r²SCAN+rVV10 run on TaAs (space group P-6m2) finished: crystal density = 12.35 g/cm3, energy of cohesion = 6.36 eV atom⁻¹, Fermi-level density of states = 0.137 per eV per atom
r²SCAN+rVV10 run on CoTi2Te5 (space group P-3m1, no. 164) finished: crystal density = 6.43 g/cm3, formation energy with respect to competing phases = 19 meV/atom, energy of cohesion = 4.06 eV atom⁻¹, Fermi-level density of states = 0.47 per eV per atom
r²SCAN run on Ag4TeO5 (space group P-1, no. 2), (-131) slab finished: surface energy γ = 0.7 J m⁻²
r²SCAN+rVV10 run on Nb2S3 (space group P21/m, no. 11) finished: mean atomic volume = 18 A^3/atom
r²SCAN run on Sr3VSb3 (space group P-1) (remark: the magnetic order is undecided) finished: maximum on-site magnetic moment = 1.41 μ_B, μ_0M_s = 0.00 T, absolute spin polarisation at the Fermi level = 0.00 %
r²SCAN+rVV10 run on SbI2Cl (space group P-1, no. 2) finished: crystal density = 4.40 g/cm3, formation energy with respect to competing phases = 34 meV/atom, energy of cohesion = 2.33 eV atom⁻¹
r²SCAN+U run on NiPd2O5 (space group P-1) finished: calculated E_g^dir = 0.11 eV
r²SCAN run on Ti3NbGe2 (space group Pmc21) finished: ΔH_f = -0.6 eV atom⁻¹
r²SCAN+U run on NaCuMnGeO4 (space group I-4, no. 82) finished: maximum on-site magnetic moment = 4.05 μ_B, μ_0M_s = 0.00 T, energy of the lowest non-ferromagnetic order relative to the ferromagnetic state = -1 meV per magnetic atom
r²SCAN run on MgCr2C (space group P-3m1, no. 164) finished: maximum on-site magnetic moment = 2.13 μ_B, μ_0M_s = 0.00 T, absolute spin polarisation at the Fermi level = 0.00 %, energy of the lowest non-ferromagnetic order relative to the ferromagnetic state = -128.8 meV per magnetic atom
the learned potential PET-MAD, at its own relaxed structure and not DFT's run on Ca2RuIn (space group P-42m, no. 111) finished: volume after relaxation with a machine learning potential = 27.47 A^3/atom, formation energy from a machine learning potential at its own optimized geometries = -0.074 eV atom⁻¹, MLIP energy above competing phases (MLIP-relaxed structures) = 284 meV/atom
r²SCAN run on V2Cr3Si (space group P3m1, no. 156) finished: ΔH_f = -0.2 eV atom⁻¹
r²SCAN run on RuTaO5 (space group P21/c, no. 14) finished: maximum on-site magnetic moment = 1.07 μ_B, μ_0M_s = 0.00 T, energy of the lowest non-ferromagnetic order relative to the ferromagnetic state = -186.5 meV per magnetic atom
r²SCAN+rVV10 run on La4AsO2 (space group I4/mmm, no. 139) finished: mean atomic volume = 23 A^3/atom
r²SCAN run on ScCr2N2 (space group R-3m, no. 166), spin polarisation off finished: ΔH_f = -0.8 eV atom⁻¹
r²SCAN run on ScMoCrMn3 (space group P63mc, no. 186) finished: crystal density = 6.61 g/cm3, formation energy with respect to competing phases = 112 meV/atom, energy of cohesion = 3.77 eV atom⁻¹, Fermi-level density of states = 0.69 per eV per atom
r²SCAN run on Nb4VN6 (space group P-31m, no. 162) finished: crystal density = 7.12 g/cm3, formation energy with respect to competing phases = 29 meV/atom, energy of cohesion = 6.62 eV atom⁻¹, Fermi-level density of states = 0.28 per eV per atom
r²SCAN run on Ca2TiF6 (space group P-1, no. 2) (remark: the magnetic order is undecided) finished: net magnetization = 0.0 Bohr magnetons per atom
HSE06+D3 run on (SCl3)(ICl4) (space group P21/c, no. 14) finished: ΔH_f = -0.3 eV atom⁻¹
r²SCAN run on RbNaRuO4 (space group Pnna, no. 52) finished: net magnetization = 0.0 Bohr magnetons per atom
r²SCAN+DMFT at 600 K with a fixed double counting, paramagnetic run on Co4Ge5 (space group P-4c2), double counting: fixed, bands: r2scan, kelvin: 600 finished: band gap of the paramagnetic state from DMFT = 0.0 eV, DMFT mass enhancement = 1.29, maximum single-axis long-lived local moment of the paramagnetic phase from DMFT = 0.07 μ_B, maximum root-mean-square z component of the instantaneous local moment in DMFT = 1.38 μ_B
r²SCAN+U run on Mo9O26 (space group P2/c) finished: crystal density = 4.24 g/cm3, formation energy with respect to competing phases = -1 meV/atom
r²SCAN run on YFe8Al4 (space group I4/mmm, no. 139) finished: frozen-geometry energy gain of ferromagnetic over antiparallel order = 96.9 meV per magnetic atom, change in E_AFM − E_FM per 1% volume expansion = 1.29 meV per magnetic atom, excess volume ΔV/V of the FM configuration over the antiparallel configuration = 0.75 %, moment magnitude with parallel spin alignment relative to that with antiparallel alignment = 1.04
r²SCAN+rVV10 run on Ti2Ni3Bi3 (space group P4/nmm) finished: mean atomic volume = 20 A^3/atom
r²SCAN+rVV10 run on Hf3MoAs6 (space group P21/m, no. 11) finished: ΔH_f = -0.7 eV atom⁻¹
r²SCAN run on Nb2MoO6 (space group P21/c, no. 14) finished: net magnetization = 0.0 Bohr magnetons per atom
r²SCAN+U+rVV10 run on Sn2VO5 (space group P21/c, no. 14) (remark: the magnetic order is undecided) finished: net magnetization = 0.1 Bohr magnetons per atom
r²SCAN run on Pt4Ga7 (space group P-43m, no. 215) finished: net magnetization = 0.0 Bohr magnetons per atom
r²SCAN run on BaPt2O5 (space group Fmmm, no. 69) finished: crystal density = 8.37 g/cm3, formation energy with respect to competing phases = 90 meV/atom, energy of cohesion = 4.68 eV atom⁻¹
r²SCAN+U run on Fe2MoO6 (space group R3m) finished: energy of the lowest non-ferromagnetic order relative to the ferromagnetic state = -196.1 meV per magnetic atom
r²SCAN+U run on BaMgVF6 (space group P2/m, no. 10) finished: maximum on-site magnetic moment = 2.22 μ_B, μ_0M_s = 0.00 T, energy of the lowest non-ferromagnetic order relative to the ferromagnetic state = -18 meV per magnetic atom
PET-MAD, harmonic, on a structure that the potential relaxed and DFT didn't run on ZnAl2SnO6 (space group Cm, no. 8) finished: wavenumber of the lowest-lying q = 0 optical phonon computed with an ML potential (negative for an unstable mode) = 42 cm⁻¹, maximum phonon frequency at Γ from a machine-learned interatomic potential (no NAC) = 817 cm⁻¹, lowest vibrational wavenumber among modes that double the unit cell (machine-learned force field, negative when imaginary) = 21 cm⁻¹, imaginary soft-mode frequency from an ML potential (most negative value, 0 if none) = 0 cm⁻¹, MLIP maximum phonon frequency = 817 cm⁻¹, average vibrational frequency calculated with a machine-learned force field = 417 cm⁻¹